Simulation summary

NaAlMo2O8 (space group C2/c) by DFT (r2SCAN) → E_form -2.4 eV atom⁻¹
NaPH2 (space group Fddd) by DFT (r2SCAN) → E_form -0.3 eV atom⁻¹